{"compound": "tetragonal Mo2N", "space_group": "#141", "system": "(105) facet", "experiment": "Mo2N (phase not stated): work function = 5.33 eV", "method": "r2SCAN+rVV10", "work function φ [eV]": 3.94}
{"compound": "tetragonal Ag4SnSe5", "space_group": "#87", "system": "(112) facet", "method": "r2SCAN+rVV10", "work function φ [eV]": 5.28}